First-principles data

DFT-PBE gives La3CoNi2 in Pnma a ΔE_f of -0.23 eV atom⁻¹.

DFT-PBEsol predicts that PbAl2ZrO6 in R32 has a V/N of 10.4 Å3/atom.